Computed values

Al in Si(001) under Br at Δμ = −0.7 eV; VASP (PBE); γ: 1.02 J/m²; average surface stress f: -0.0959 N/m; phase-boundary distance: 0.20 eV; segregation energy (E_segr): -0.811 eV
Ge-containing Si(001) at −2% strain in equilibrium with a reservoir of Cl at Δμ = −0.34 eV; DFT-r2SCAN; γ: 0.754 J/m²; clearing potential Δμ_clear: -0.967 eV; phase-boundary distance: 0.63 eV; segregation energy (E_segr): -0.0321 eV